DFT results

With HISS+SOC, we obtain for Sc2In3GaN6 (space group C2/m) a calculated smallest valence-to-conduction band gap at the same k-point of 2.401 eV.

With HSE06, we obtain for the (010) surface of AuCuNi3Sn2 (space group Cm) (3.9 Å film) a D(E) averaged from about 0.2 eV below to about 0.2 eV above E_F of 0.603 states/eV per atom.

Calculations on the PtPd3 (11-20) surface (space group P-6m2, No. 187) (6.8 Å slab) with r2SCAN yield an avg. NN distance r_NN of 2.648 Å, an extent of the slab's atomic coordinates along the surface normal of 5.369 Å and a shortest interatomic distance d_min of 2.547 Å.

With r2SCAN+SOC, we obtain for neutral Ge on the Sn site in Sr2SnGe2 (space group P4/mbm, No. 127) (30-site supercell) (remark: doubtful: the cell's symmetry or starting geometry may have kept it from a lower structure) a D(E) averaged from about 0.4 eV below to about 0.4 eV above E_F of 0.432 states/eV per atom.

With r2SCAN, we obtain for Ga substituting for Hg (site 2 of 2) in ordered Cd0.25Hg0.75Te (space group P-4m2, No. 115) (1/12 substitution) a ΔE_sub of 0.14 eV.

Calculations on the Sr2NiCu (11-20) surface (space group R3m, No. 160) (6.2 Å slab) with r2SCAN yield an avg. NN distance r_NN of 2.687 Å, an extent of the slab's atomic coordinates along the surface normal of 4.206 Å and a shortest interatomic distance d_min of 2.301 Å.

With r2SCAN, we obtain for the Ta3W4Cr (110) surface (space group P4/mmm, No. 123) (6.7 Å slab) a D(E) averaged from about 0.2 eV below to about 0.2 eV above E_F of 0.876 states/eV per atom.

With HSE06, we obtain for a two-dimensional (2D) nanosheet of SrS2O6 an ionization potential (IP) of 9.06 eV.

Calculations on Sn2Pt2S5Se3 (space group Pm) with r2SCAN+D3(BJ) yield a cell parameter a of 6.329 Å, a b-axis length of 3.663 Å and a unit-cell edge length c of 11.55 Å.

With PBEsol, we obtain for TaFe4Al3 (space group P4/mmm, No. 123) a D(E) averaged from about 0.4 eV below to about 0.4 eV above E_F of 0.788 states/eV per atom, a spin polarization near E_F of -45.59 % and a maximum site-projected spin moment of 0.750 Bohr magnetons.

With r2SCAN+D3(BJ)-ATM+SOC, we obtain for SrCa3Zn2 (space group P4mm) a D(E) averaged from about 0.4 eV below to about 0.4 eV above E_F of 0.763 states/eV per atom.

Calculations on Rh substituting for Mo in MoIr3 (space group P63/mmc, No. 194) (1/6 substitution) with r2SCAN yield a D(E) averaged from about 0.4 eV below to about 0.4 eV above E_F of 0.738 states/eV per atom.